First-principles data

compound & symmetry & theory & remark & result \\
\hline
a-Zr0.65W0.14Cu0.12Si0.09 & - & r2SCAN & a learned potential made the glass & Young's modulus E 79.381 GPa \\
a-Cu0.6Al0.24Zr0.16 & - & r2SCAN & a learned potential made the glass; the density missed its lab check & Young's modulus E 96.231 GPa; mean coordination by solid-angle shells 12.090; mean bond length by solid-angle shells 2.712 Å \\
a-Ni0.63B0.37 & - & r2SCAN & a learned potential made the glass & Young's modulus E 159.680 GPa \\
a-Zr0.32Ti0.24Ni0.15B0.29 & - & r2SCAN & a learned potential made the glass; the density missed its lab check & Young's modulus E 114.407 GPa; mean coordination by solid-angle shells 11.383; mean bond length by solid-angle shells 2.729 Å \\
a-Co–Hf (90 at.% Co and 10 at.% Hf) & - & r2SCAN & a learned potential made the glass; the density missed its lab check & Young's modulus E 123.329 GPa; mean coordination by solid-angle shells 12.460; mean bond length by solid-angle shells 2.564 Å \\
a-W0.52Ta0.26Si0.15P0.07 & - & r2SCAN & a learned potential made the glass & Young's modulus E 190.884 GPa \\
amorphous Fe61B32Cu7 & - & r2SCAN & a learned potential made the glass & Young's modulus E 184.779 GPa \\
a-Fe0.79Cr0.05B0.16 & - & r2SCAN & a learned potential made the glass; the density missed its lab check & Young's modulus E 145.279 GPa \\
a-Mo0.42Cu0.24Ta0.21Al0.13 & - & r2SCAN & a learned potential made the glass & Young's modulus E 125.123 GPa \\
a-Fe0.55Zr0.12B0.33 & - & r2SCAN & a learned potential made the glass; the density missed its lab check & Young's modulus E 170.839 GPa; mean coordination by solid-angle shells 11.475; mean bond length by solid-angle shells 2.469 Å \\
amorphous Fe72B28 & - & r2SCAN & a learned potential made the glass & Young's modulus E 178.349 GPa \\
a-Fe0.87Zr0.13 & - & r2SCAN & a learned potential made the glass & Young's modulus E 102.500 GPa; mean coordination by solid-angle shells 12.585; mean bond length by solid-angle shells 2.669 Å \\
TiV6W5 & Immm & r2SCAN & - & elastic modulus 169 GPa; universal anisotropy index A^U 0.65 \\
a-Fe0.67Hf0.05B0.28 & - & r2SCAN & a learned potential made the glass; the density missed its lab check & Young's modulus E 181.042 GPa; mean coordination by solid-angle shells 11.935; mean bond length by solid-angle shells 2.45 Å \\
non-crystalline Fe0.59Si0.18P0.23 & - & r2SCAN & a learned potential made the glass & Young's modulus E 146.200 GPa \\
amorphous Zr51Si29N20 & - & r2SCAN & a learned potential made the glass & Young's modulus E 127.502 GPa \\
a-Fe0.83B0.17 & - & r2SCAN & a learned potential made the glass & Young's modulus E 158.361 GPa \\
a-Fe0.8Si0.07B0.08P0.05 & - & r2SCAN & a learned potential made the glass & Young's modulus E 123.880 GPa \\
a-Fe0.58Ga0.2B0.22 & - & r2SCAN & a learned potential made the glass & Young's modulus E 110.074 GPa \\
a-Zr0.65Cu0.35 & - & r2SCAN & a learned potential made the glass & Young's modulus E 61.784 GPa \\
a-Fe0.91Ta0.09 & - & r2SCAN & a learned potential made the glass & Young's modulus E 153.145 GPa \\
a-W–Mo (70 at.% W and 30 at.% Mo) & - & r2SCAN & a learned potential made the glass & Young's modulus E 190.534 GPa \\
a-W0.74Pt0.19Al0.07 & - & r2SCAN & a learned potential made the glass & Young's modulus E 171.192 GPa \\
a-Cu0.75Ni0.13Zr0.12 & - & r2SCAN & a learned potential made the glass; the density missed its lab check & Young's modulus E 85.943 GPa; mean coordination by solid-angle shells 12.147; mean bond length by solid-angle shells 2.614 Å \\